[optB88-vdW//rev-vdW-DF2] Ru(0001) with adsorbed RuCl(CO)3 (remark: the same calculation in rev-vdW-DF2 missed its lab check): formation energy relative to Ru(s), CH4(g), H2O(g), HCl(g) and H2(g) = 1.80 eV
[DFT-HSE06] oxygen interstitial (O_i) in a-In-Ga-Zn-O with In:Ga:Zn = 3:1:2, at a site where it rests at charge 0 as a peroxide ion, with O bonded to Ga at 1.95 Å, Zn at 2.38 Å, and O bonded to Zn at 1.98 Å, In at 2.40 Å, In at 2.50 Å, Fermi level at the conduction band minimum, against ½O2 (remark: a learned potential made the glass; not checked against measurements, and a related check on crystals missed; one site in one model; includes a lasting rearrangement of the glass): E_form, charge state -2 = -0.74 eV
[DFT-r2SCAN] interstitial O in non-crystalline In-Ga oxide of metal ratio In:Ga = 1:5, at a site where it rests at charge 0 as a peroxide ion, with O bonded to Ga at 1.88 Å, In at 2.13 Å, and O bonded to Ga at 1.96 Å, Ga at 1.98 Å, Fermi level at the conduction band minimum, against ½O2 (remark: a learned potential made the glass; not checked against measurements, and a related check on crystals missed; one site in one model): E_form, charge state 0 = 0.81 eV, E_form, charge state -2 = -1.37 eV
[RPBE//rev-vdW-DF2] Rh(cyclo[CCHCHCHCH])(CH2CHCHCH2) surface species on (111)-oriented rhodium (remark: the same calculation in rev-vdW-DF2 missed its lab check): E_f [reference phases: Rh(s), CH4(g), H2(g)] = 10.99 eV
[optB88-vdW//rev-vdW-DF2] single-atom P adsorbate on the Si termination of tetragonal MoSi2(112) (remark: the same calculation in rev-vdW-DF2 missed its lab check; the surface itself rearranges): energy of formation from PH3(g) and H2(g) = -1.10 eV
[r2SCAN+rVV10//rev-vdW-DF2] PH on Al-terminated RuAl(100) (remark: the same calculation in rev-vdW-DF2 missed its lab check): energy of formation from PH3(g) and H2(g) = -0.84 eV
[DFT-r2SCAN] NbC (niobium(IV) carbide) (space group Fm-3m), neutral C monovacancy (V_{C}), chemical potentials bounded by the elemental phases or spontaneous vacancy formation, competing compounds not considered (remark: not checked against measurements): formation energy under Nb-rich conditions = 0.00 eV, formation energy under C-rich conditions = 0.06 eV
[DFT-HSE06] peroxide defect formed by hole self-trapping (charge state +2) in amorphous In-Ga-Zn-O (In:Ga:Zn = 2:1:2), on atoms within a few Å of an O site at the top of the valence band, originally bonded to Zn at 1.91 Å, Zn at 1.95 Å, In at 2.04 Å, Zn at 2.22 Å, Fermi level at the conduction band minimum, against the perfect film (remark: a learned potential made the glass; not checked against measurements, and a related check on crystals missed; one site in one model): E_form, charge state +2 = 3.49 eV
[r2SCAN+rVV10//rev-vdW-DF2] Mo(CO)4 on Si-terminated Mo5Si3(110) (remark: the same calculation in rev-vdW-DF2 missed its lab check): reaction energy to form it from solid molybdenum and gaseous CH4, H2O and H2 = 6.60 eV
[DD-PBE0] F on O's site in amorphous In-Zn oxide (In:Zn = 2:1), at an O site originally bonded to In at 2.10 Å, In at 2.18 Å, In at 2.26 Å, In at 2.26 Å, Fermi level at the conduction band minimum, against ½F2 and ½O2 (remark: a learned potential made the glass; not checked against measurements; one site in one model): E_form, charge state +1 = -1.31 eV
[HSE06 (relaxed in HSE06)] N_O defect in a-In-Zn-O (In/Zn = 1/3), averaged over sites, Fermi level at E_C, chemical potentials from ½N2 and ½O2 (remark: a learned potential made the glass; not checked against measurements, and a related check on crystals missed): E_form, charge state +1 = 5.25 eV, E_form, charge state 0 = 4.68 eV, E_form, charge state -1 = 3.95 eV
[rev-vdW-DF2] Ni(111) with adsorbed CH3NC(CH3)NCH (remark: this method missed its lab check): formation energy relative to CH4(g), NH3(g) and H2(g) = 3.99 eV